First-principles data

Within HSE12, a LaPb(001) slab in #141 (5.5 Å thick film) is found to have a N(E) within ~0.2 eV of EF of 0.736 states/eV per atom.
Within HSE06, a Mg3HfTi2N6(010) slab in #12 (4.6 Å thick film) is found to have a surface energy per unit area of 3.02 J m⁻².
A neutral iridium-on-rhodium antisite in BaIrRhP2 in #119 (25-site supercell) was studied in r2SCAN, where its mean radial shift ⟨Δr⟩ of the defect's first neighbours (negative if inward) equals -0.007 Å and its maximum host-atom displacement Δr_max equals 0.009 Å.
Substitutional lead on the barium site (9-fold site) in Ba4Hf3O10 in #139 (substitution level 1/8) was studied in HSE06, where its substitution energy equals 3.99 eV.
A sheet of PbGeI4 in #12 (thickness of 3 layers) was studied in rVV10 (remark: doubtful), where its hole effective mass (harmonic mean over directions) equals 1.769 m₀.
Within vdW-DF-C09, a V4MoPt5(110) slab in #123 (5.7 Å thick film) is found to have a workfunction of 4.55 eV.
Ti8AlC4 in I4/m was studied in HSE12s, where its N(E) within ~0.4 eV of EF equals 0.436 states/eV per atom.
a Ti6Co5Cu(001) slab in #71 (6.3 Å thick film) was studied in PBEsol, where its magnetization M equals 0.00 Bohr magnetons per atom.
a ZrNbO4(110) slab in #109 (4.8 Å thick film) was studied in HSE06 (remark: doubtful), where its electron affinity equals 3.27 eV.
A neutral vacancy on the gold sublattice (8-fold site) in Sc6Au5Ga in #12 (36-atom host supercell, chemical potentials taken from the elemental phases) was studied in r2SCAN, where its ΔEf equals 1.86 eV.
a RhSn2(101) slab in #140 (6.4 Å thick film) was studied in BEEF-vdW (remark: doubtful: it includes the strain energy of another functional's geometry), where its surface energy per unit area equals 0.81 J m⁻².
an ordered GaP0.2As0.8(100) slab in #119 (4.0 Å thick film) was studied in r2SCAN, where its surface energy per unit area equals 0.59 J m⁻².
In3PAsSb in #6 was studied in WC (remark: doubtful: it includes the strain energy of another functional's geometry), where its formation energy equals -0.14 eV atom⁻¹.
Within HSE06, HfPtS2Se2 in P-3m1 is found to have a theoretical maximum gap around the Fermi energy of 0.960 eV and a theoretical energy gap between occupied and unoccupied states of 0.960 eV.
A neutral vacancy on the oxygen sublattice (4-fold site) in RbScS2O8 in #147 (36-atom host supercell, chemical potentials taken from the elemental phases) was studied in r2SCAN, where its ΔEf equals 2.63 eV.
a Rh3CoGa4(110) slab in #123 (4.2 Å thick film) was studied in PBEsol+SOC, where its magnetization M equals 0.16 Bohr magnetons per atom.
Within PBEsol, a neutral oxygen interstitial in Sc2MnPd9 in #123 (24-site supercell) is found to have a N(E) within ~0.4 eV of EF of 0.670 states/eV per atom, a spin polarization near the Fermi level of 6.59 %, a net spin magnetization integrated over the cell of 8.258 μB and a max. atomic spin moment ms of 3.876 μB.
Al substituting for V in AlB2-type VB2 in P6/mmm (1 in 8) was studied in PBEsol, where its substitution energy equals 2.60 eV.
Within PET-OMat-S (machine-learned potential), a CrFe2Rh3(010) slab in #65 (11.2 Å thick film) is found to have a surface energy per unit area of 2.33 J m⁻².
Within HSE06, a neutral vacancy on the cadmium sublattice (next to 1 S and 3 Te) in CdZn3STe3 in #6 (32-atom host supercell, chemical potentials taken from the elemental phases) (remark: doubtful: it includes the strain energy of another functional's geometry) is found to have a ΔEf of 3.11 eV.
Within PBEsol, ZrTa4C5 in #139 is found to have a N(E) within ~0.4 eV of EF of 0.297 states/eV per atom.
Within PBEsol, RhSn4 in #142 is found to have a cell volume per atom of 22.8 Å³ per atom.
Within r²SCAN+rVV10, the (10-10) surface of V2FePt6 in P-62m (6.4 Å film) (remark: not the ground state; doubtful: it includes the strain energy of another functional's geometry) is found to have a surface energy per unit area of 2.52 J m⁻².
Substitutional iron on the selenium site (site 1 of 2) in epsilon-indium(II) selenide in #187 (doped with 25% iron) was studied in rVV10 (remark: doubtful: the moment doesn't fit the electron count, so bands are partly filled on this k-mesh), where its net spin magnetization integrated over the cell equals 1.044 μB and its max. atomic spin moment ms equals 1.410 μB.